DFT results

| formula | space group | case | theory | remark | net spin moment [μB/atom] | observed |
|---|---|---|---|---|---|---|
| NpN | Fm-3m | (001) surface, 9.6 Å film | LDA | - | 1.54 | - |
| Mn3CoSe4 | No. 215 | - | PBEsol | not the ground state; doubtful | 1.49 | - |
| Pd5Ni | No. 123 | (110) slab, 5.8 Å thick layer | HSE06 | - | 0.53 | - |
| YCo2P2 | No. 129 | - | PBEsol | - | 0.07 | - |
| Ta2Co6B | No. 225 | - | r2SCAN | - | 0.11 | - |
| Ag2Cr2SiS6 | C2/m | (010) surface, 15.4 Å film | PBEsol | not the ground state | 0.55 | - |
| Ba2NiN2 | No. 139 | - | PBEsol | - | 0.40 | - |
| Ti4AgZn | - | (110) film, about 8 Å thick, with Cu for the outermost Ag | HSE06 | - | 0.46 | - |
| hcp Co | - | - | r2SCAN | - | 1.76 | saturation moment per atom 1.7 μB (0 K) |
| IrCo5Ni | No. 107 | - | r2SCAN | - | 1.52 | - |
| CoAg2Cu2 | No. 69 | - | HSE06 | - | 0.37 | - |
| Cr4ZnC2P | No. 187 | (11-20) slab, 4.3 Å thick layer | PBEsol | - | 0.26 | - |
| RhMnSe4 | No. 2 | - | r²SCAN+rVV10 | - | 0.46 | - |
| RhCoPt2 | R-3m | - | LDA | - | 0.54 | - |
| ZrNb2CrC4 | No. 160 | (11-20) slab, 7.9 Å thick layer | r2SCAN | doubtful | 0.04 | - |
| ZrIr2Si | - | (001) surface slab, ~10 Å thick, indexed on the ordered crystal's axes, outermost Ir replaced by Co | PBEsol | - | 0.14 | - |
| Fe4CoPdNi2 | No. 107 | - | LDA | - | 1.68 | - |
| Co2PtNi | I4/mmm | (100) surface, 5.4 Å film | HSE06 | doubtful: the cells may be in different spin or electronic states, so their differences needn't come from the stated change | 1.40 | - |
| FeNiCu2 | P4mm | - | rMS-RPBEl | - | 0.84 | - |
| MnRuNiGa | No. 216 | (110) slab, 4.1 Å thick layer | HSE06 | - | 1.12 | - |
| IrIn2BiO8 | No. 65 | (010) slab, 6.9 Å thick layer | r2SCAN | not the ground state | 0.17 | - |
| Fe2Co2Al | No. 166 | (0001) slab, 12.3 Å thick layer | r2SCAN | - | 1.71 | - |
| KOsF6 | No. 148 | (11-20) slab, 7.5 Å thick layer | optPBE-vdW | - | 0.38 | - |
| Ba4Cu4Co2O4Se3S | No. 38 | - | r2SCAN | doubtful: the cells may be in different spin or electronic states, so their differences needn't come from the stated change | 0.31 | - |
| HfZr3VN5 | No. 107 | - | r2SCAN | not the ground state | 0.23 | - |
| V2Fe5Pt | No. 21 | - | PBEsol | doubtful | 0.97 | - |
| MoSn2O6 | P42/mnm | (001) surface, 19.4 Å film | PBEsol | - | 0.07 | - |
| V2CrCo | No. 123 | (110) slab, 4.1 Å thick layer | N12 | - | 0.07 | - |
| V2Se3 | No. 2 | (110) slab, 8.0 Å thick layer | HSE06 | not the ground state; doubtful | 0.70 | - |
| Sc4MnCu3 | Pmmm | - | N12 | - | 0.27 | - |
| IrCoGa2 | No. 123 | (110) slab, 8.3 Å thick layer | HSE06 | - | 0.42 | - |
| PrLiIn5 | No. 123 | - | r2SCAN | - | 0.37 | - |